Simulation summary

Measurements on undoped Rh2O3 (I, R-3c) find a band gap of 1.4 eV. We ran r2SCAN0 on S on the O site (site 1 of 2) in rhodium sesquioxide(II) (1-in-24 replacement) and found that its calculated widest DOS gap near the Fermi level E$_F$ is 3.492 eV and its calculated E$_{gap}$ (HOMO-LUMO) is 3.492 eV.

We ran DFT-r2SCAN on C on the O site (site 4 of 5) in monoclinic indium orthovanadate (space group C2/m) (1-in-16 replacement) and found that its total spin moment per cell is 2 μB.

When Cr substituting for Mo in TiTaMoRh (space group F-43m) (1 in 8) is calculated with DFT-r2SCAN, the D(E) averaged from about 0.4 eV below to about 0.4 eV above E$_F$ is 0.505 states/eV per atom.

When Cu$_2$Ta$_3$NbSb$_6$ (space group Fmm2) is calculated with optB86b-vdW, the D(E) averaged from about 0.4 eV below to about 0.4 eV above E$_F$ is 0.546 states/eV per atom.

Measurements on Li2SeO4 (R-3) find a formation enthalpy of -1127.7 kJ/mol (single crystal, 298.15 K, solution calorimetry). We ran SCAN on lithium selenate (Li$_2$SeO$_4$) (space group P4$_1$22) and found that its formation energy from the elements is -1.5 eV per atom.

We ran SCAN on MgHfTi$_2$C (space group P4/mmm) and found that its D(E) averaged from about 0.4 eV below to about 0.4 eV above E$_F$ is 0.577 states/eV per atom.

We ran DFT-PBEsol on B$_4$CO$_4$ (space group I$\bar{4}$) (remark: without LO-TO splitting) and found that its highest Γ-point phonon frequency is 1159 1/cm.

When the (010) surface of CsRb2LaF6 (space group C2/m) (10.5 Å film) is calculated with DFT-HSE06, the ionization potential (IP) is 8.4 eV.